Computed values

| Crystal | Symmetry | System | Method | Remark | Result | observed |
|---|---|---|---|---|---|---|
| In₂Fe₂STe₃ | No. 156 | - | PBEsol+SOC | - | calculated band gap 0.0 eV | - |
| ScTiPbN | No. 186 | - | DFT (LDA) | doubtful: it includes the strain energy of another functional's geometry | energy relative to the P-3m1 order with 0% unlike pairs 9.730 meV/atom | - |
| Sc₂GaAl₂N₅ | No. 119 | - | DFT-PBEsol | doubtful | hole mass (harmonic mean over directions) 0.922 m_e | - |
| MoCu₃ | No. 47 | - | DFT-PBEsol | - | volume 13 Å³ per atom | - |
| Ta₂WVS₈ | No. 156 | - | r2SCAN+rVV10 | - | volume 19 Å³ per atom | - |
| C5H5BrClN | Pca21 | at 2 GPa | r2SCAN+D3(BJ) | - | longest distance from H to its first shell of neighbours 1.080 Å; change in volume -9.951 % | - |
| B2 calcium oxide | - | under an applied pressure of 4 GPa | rSCAN | - | electron effective mass 0.60 electron masses | CaO (phase not stated) at ambient pressure: electron mass = 0.68 m_e (700 to 800 K, polaron, Hall mobility) |
| GeSc₂S₂Te₂ | No. 44 | - | PET-OMAD-S (machine-learned potential) | - | formation energy -1.0 eV per atom | - |